When Pt3Ag2 in P-3m1 is calculated with DFT (PBEsol), the average DOS within approximately ±0.2 eV of the Fermi level is 0.840 states/eV per atom.

When the (100) facet of Sc4TiN4 in I4/m (10.4 Å film) is calculated with WC, the average DOS within approximately ±0.2 eV of the Fermi level is 0.440 states/eV per atom.

When Cs2VCl4Br2 in I4/mmm is calculated with DFT (r2SCAN), the average DOS within approximately ±0.2 eV of the Fermi level is 0.563 states/eV per atom, the near-EF spin polarization is 100 % and the highest spin magnetic moment among all atomic sites is 1.079 μB.

When the (010) facet of Ba6Mg5Ag in Cmmm (9.0 Å film) is calculated with DFT (r2SCAN) (remark: doubtful), the average DOS within approximately ±0.2 eV of the Fermi level is 1.144 states/eV per atom.

When a 2D sheet of Nb2Te in P4/nmm (2 layers) is calculated with rev-vdW-DF2, the average DOS within approximately ±0.2 eV of the Fermi level is 0.724 states/eV per atom.

We ran hybrid DFT (HSE06) on Cr4GeC2As in P-6m2 and found that its average DOS within approximately ±0.2 eV of the Fermi level is 0.297 states/eV per atom, its near-EF spin polarization is -30.94 % and its highest spin magnetic moment among all atomic sites is 2.403 μB.

We ran DFT (r2SCAN) on MgZr2Mo in P4/mmm and found that its average DOS within approximately ±0.2 eV of the Fermi level is 0.898 states/eV per atom and its average Fermi velocity is 3.333 10⁵ m/s.

When the (010) facet of MgNi5P2 in Immm (15.9 Å film) is calculated with DFT (r2SCAN), the average DOS within approximately ±0.2 eV of the Fermi level is 0.563 states/eV per atom.